First-principles data

We ran transition-state theory on r2SCAN+rVV10 on the reaction O-H* + Zr(NMe2)4 → O-Zr(NMe2)3* + HNMe2 (with further changes of bonds; Zr(NMe2)4 = tetrakis(dimethylamido)zirconium) on TiN(111), with a full layer of O in the places of the next N, and H on one O in three (0.93 nm² cell, gas at 10 Pa) (remark: this method missed its lab check on sticking probabilities; a lower, reacted state exists; an upper limit; no saddle was found) and found that its log10 of the reactive uptake coefficient at 250 °C is 0.0.